1. melt-quenched amorphous InGaZnO4 (quench rate 270 K/ps), O atom (bonded to 1 In, 1 Ga and 1 Zn at 1.86 to 2.04 Å), defect-free, quenched sample 5: LAK on r2SCAN geometries (remark: such values missed their lab check; a learned potential made the glass) ¹⁷O quadrupolar coupling constant C_Q 4.10 MHz